Computed values

With r²SCAN, we obtain for Cu3Ni4ZrO12 (Im-3) a mean spins with what they induce (Ni) of 1.25 μB.